Computed values

A sheet of MoSeS was studied in HSEsol (remark: doubtful), where its ionisation energy equals 5.8 eV. FeCo5O8 (R-3m, rhombohedral) was studied in PBE+U, where its total magnetic moment per atom equals 0.0 μ_B/atom. Within MACE-MPA-0 (machine-learned potential), Li2TaPO6 (R3, rhombohedral) is found to have an elastic constant C44 of 135.5 GPa, a Poisson's ratio from the Hill-averaged bulk and shear moduli of 0.194, a longitudinal sound speed in the polycrystalline material of 7.399 km/s, a transverse sound velocity vt of the polycrystalline aggregate of 4.557 km/s and an elastic Debye temperature θD of 714.5 K. As measured, InSe (phase not stated) has a band gap of 1.3 eV (300 K). monoclinic InSe was studied in HSE06@PBE, where its computed energy gap equals 1.1 eV.